Calculated properties

According to MS2, NiAs-type titanium arsenide (-0.8% isotropic strain within the (0001) plane) has a DOS near E$_{F}$ (about ±0.2 eV) of 0.755 states/eV per atom, an average band velocity magnitude at E$_{F}$ of 3.243 10⁵ m/s, an energy relative to the unstrained structure of 1.274 meV atom⁻¹ and an avg. in-plane stress (+ = tension) of -1.134 GPa.

According to PW91, a two-dimensional (2D) nanosheet of vanadium disulfide (both in-plane lattice constants changed by +2.4%) (remark: doubtful) has a DOS near E$_{F}$ (about ±0.2 eV) of 0.606 states/eV per atom, a largest local magnetic moment (spin contribution) of 0.532 μ_B and an energy relative to the unstrained structure of 9.709 meV atom⁻¹.